DFT results

Gallium-site cadmium (Cd_{Ga}) in monoclinic gallium sesquioxide (q = -1 defects on Ga(oct) sites at 1E20/cm³, excl. free-carrier scattering) was studied in r2SCAN + T-matrix and Boltzmann transport (remark: this method missed its lab check on dopants that give free carriers; the longest shear waves are probably too slow), where its mean phonon-defect scattering rate from the mass change alone (1 THz) equals 0.032 ns⁻¹.

Silicon-site copper (Cu_{Si}) in 3C-carborundum (charge state -1, 2 unpaired electrons, free-carrier scattering neglected, defect concentration 1 × 10²⁰ cm⁻³) was studied in r2SCAN + T-matrix and Boltzmann transport (remark: this method missed its lab check on dopants that give free carriers; leaves out scattering by the defect's spin or reorientation; rough, as its electronic state depends on the k-points; sensitive to a small gap between the defect's levels), where its mean phonon-defect scattering rate from the mass change alone (2 THz) equals 0.12 ns⁻¹, its mean phonon-defect scattering rate from the mass change alone (3 THz) equals 0.72 ns⁻¹, its mean phonon-defect scattering rate from the mass change alone (4 THz) equals 3.1 ns⁻¹, its mean phonon-defect scattering rate from the mass change alone (6 THz) equals 47 ns⁻¹, its mean phonon-defect scattering rate from the mass change alone (8 THz) equals 120 ns⁻¹ and its mean phonon-defect scattering rate from the mass change alone (12 THz) equals 46 ns⁻¹.

Within HSE06 (partly with r2SCAN force constants) + T-matrix and Boltzmann transport, zirconium-site aluminum (Al_{Zr}) in monoclinic zirconium(IV) oxide (defect charge -1, concentration 1e20 cm⁻³, carrier-phonon scattering not included) (remark: the same calculation in r2SCAN missed its lab check on dopants that give free carriers; the host's anharmonic force constants fit less well than usual) is found to have a mean phonon-defect scattering rate from the mass change alone (8 THz) of 47 ns⁻¹.

Nitrogen-site carbon (C_{N}) in β-trisilicon tetranitride (2c N site (threefold axis), q = +1, C off-site, no free-carrier scattering, 1×10²⁰ cm⁻³) was studied in r2SCAN + T-matrix and Boltzmann transport (remark: this method missed its lab check on dopants that give free carriers; this method makes the pure crystal's conductivity far too high), where its mean phonon-defect scattering rate from the mass change alone (2 THz) equals 0.00063 ns⁻¹, its mean phonon-defect scattering rate from the mass change alone (3 THz) equals 0.0043 ns⁻¹, its mean phonon-defect scattering rate from the mass change alone (4 THz) equals 0.0088 ns⁻¹, its mean phonon-defect scattering rate from the mass change alone (6 THz) equals 0.064 ns⁻¹, its mean phonon-defect scattering rate from the mass change alone (8 THz) equals 0.34 ns⁻¹ and its mean phonon-defect scattering rate from the mass change alone (12 THz) equals 2.9 ns⁻¹.

Within r2SCAN + T-matrix and Boltzmann transport, Cr on Ge's site in zinc-blende GeSi in F-43m (ordered model, charge -1, 3 unpaired electrons, no free-carrier scattering, 1e20 defects/cm³) (remark: this method missed its lab check on dopants that give free carriers; leaves out scattering by the defect's spin or reorientation; rough, as its electronic state depends on the k-points; the real, disordered material conducts heat much less well) is found to have a mean phonon-defect scattering rate from the mass change alone (0.5 THz) of 0.00078 ns⁻¹, a mean phonon-defect scattering rate from the mass change alone (1 THz) of 0.013 ns⁻¹, a mean phonon-defect scattering rate from the mass change alone (1.5 THz) of 0.073 ns⁻¹, a mean phonon-defect scattering rate from the mass change alone (2 THz) of 0.29 ns⁻¹, a mean phonon-defect scattering rate from the mass change alone (3 THz) of 3.7 ns⁻¹ and a mean phonon-defect scattering rate from the mass change alone (4 THz) of 10 ns⁻¹.

Gallium-site iridium (Ir_{Ga}) in gallium monoarsenide (N_defect = 1E+20 cm-3, zero defect charge) was studied in r2SCAN + T-matrix and Boltzmann transport (remark: this method missed its lab check; rough, as its electronic state depends on the k-points; rough, as its distortion may be an artifact of one k-point), where its mean phonon-defect scattering rate from the mass change alone (0.5 THz) equals 0.037 ns⁻¹, its mean phonon-defect scattering rate from the mass change alone (1 THz) equals 1.0 ns⁻¹, its mean phonon-defect scattering rate from the mass change alone (1.5 THz) equals 21 ns⁻¹, its mean phonon-defect scattering rate from the mass change alone (2 THz) equals 62 ns⁻¹, its mean phonon-defect scattering rate from the mass change alone (3 THz) equals 24 ns⁻¹ and its mean phonon-defect scattering rate from the mass change alone (4 THz) equals 8.7 ns⁻¹.